DFT results

r²SCAN on PBEsol geometries predicts that randomly located boron interstitial defects (B_i) in Co (#194) (6.2 for every 100 sites of the host lattice, starting from ferromagnetic order) (remark: many defects may have changed form on relaxing; not fully relaxed; this functional tends to overestimate metals' moments) has a mean absolute local magnetic moment of 1.64 μ_B and a maximum absolute atomic magnetic moment of 1.90 μ_B.

PBEsol gives the band of the bend of OH bonded to Si (one mode per cell) at the reacting site after the step O-H* + O-Si(nPr)Cl2* → (O)2Si(nPr)Cl* + HCl (earlier: Si(nPr)Cl3 binds at O-H and loses Cl as HCl) on amorphous SiO2 with 4.1 OH per nm² (1.5 nm² cell) (remark: not checked against measurements; one small patch, and a learned potential made the glass; the product may have lower forms) an infrared band strength per cell for out-of-plane polarisation of 20 km/mol.

r²SCAN+rVV10 predicts that non-polar orthorhombic (Pbcn) HfO2 with Al on 6.25% of the cation sites and Nb on 6.25% of the cation sites (clamped to the polar phase's (001) plane at -2% biaxial strain, in its own lowest orientation, one quasi-random Hf28Al2Nb2O64 cell) (remark: not checked against measurements) has a smallest pseudocubic lattice constant of 4.879 Å, a middle pseudocubic lattice parameter of 5.130 Å and a length of the longest pseudocubic cell edge of 5.669 Å.

ωB97M-V/C-PCM//B3LYP-D4 predicts that the wet chemical oxidation of the Si-Ge bond in SiGe (cluster model SiH₂(GeH₃)-GeH₃) by HO₂⁻ in water (with 2 extra water molecules treated explicitly, 1 mol L⁻¹ etchant, oxidation via a multistep mechanism) (remark: this method missed its lab check; ωB97M-V's barriers for Ge and SiGe are far above those from measured etch rates) has a ΔG‡ at 25 °C (maximum rise in G from the reactants or any prior minimum) of 41.8 kJ/mol and a log10 of the per-bond transition state theory rate in s⁻¹ at 25 °C in 1 M etchant of 5.5.